Task: estimate the r²SCAN+rVV10 result for a parallel-stacked MoSi₂N₄ bilayer on the sliding path from AbBcBbA BcCaCcB to AbBcBbA CaAbAaC stacking (under a vertical pressure of 1 GPa, sites lettered from the bottom, anions in capitals) (remark: this method missed its lab check).
Answer: width of a shear domain wall (Frenkel-Kontorova model) 6.36 nm

Q: What does optB86b-vdW give for a bilayer of MoSSe (S-Mo-Se from the bottom) on MoSSe (Se-Mo-S from the bottom) sliding from AbA BcB to AbA CaC stacking (under a vertical pressure of 4 GPa, sites lettered from the bottom, anions in capitals) (remark: the same calculation in r2SCAN+rVV10 missed its lab check; sensitive to the choice of valence shells)?
A: The width of a shear domain wall (Frenkel-Kontorova model) is 2.44 nm.

Q: What does LDA give for a parallel-stacked WSi₂N₄ bilayer on the sliding path from AbBcBbA BcCaCcB to AbBcBbA CaAbAaC stacking (at -2% biaxial strain, sites lettered from the bottom, anions in capitals) (remark: the same calculation in r2SCAN+rVV10 missed its lab check)?
A: The width of a shear domain wall (Frenkel-Kontorova model) is 8.86 nm.

Q: What does rev-vdW-DF2 give for a bilayer of BiTeI (Te-Bi-I from the bottom) on BiTeI (I-Bi-Te from the bottom) sliding from AcB CaB to AcB AbC stacking (sites lettered from the bottom, anions in capitals) (remark: the same calculation in r2SCAN+rVV10 missed its lab check; sensitive to the choice of valence shells)?
A: The width of a shear domain wall (Frenkel-Kontorova model) is 2.34 nm.

Task: estimate the optB86b-vdW result for a P-stacked bilayer of GaSe-type AlTe on the sliding path AbbA/BccB → AbbA/CaaC (sites lettered from the bottom, anions in capitals) (remark: the same calculation in r2SCAN+rVV10 missed its lab check; sensitive to the choice of valence shells).
Answer: width of a shear domain wall (Frenkel-Kontorova model) 3.95 nm

Q: What does r²SCAN+rVV10 give for R-type (parallel) bilayer GaS sliding from the AbbA BccB state to the AbbA CaaC state (at -2% biaxial strain, sites lettered from the bottom, anions in capitals) (remark: this method missed its lab check)?
A: The width of a shear domain wall (Frenkel-Kontorova model) is 4.74 nm.